Calculated properties

## rhombohedral LiSc2BiO6 [R3], 12% unlike-species pairs, R3 ordering
DFT (PBEsol) results
electron effective mass: 0.41 m_e

## delafossite ScCuO2 [R-3m], +1.5% biaxial strain in the (0001) plane
PBEsol+U results
electron effective mass: 0.78 m_e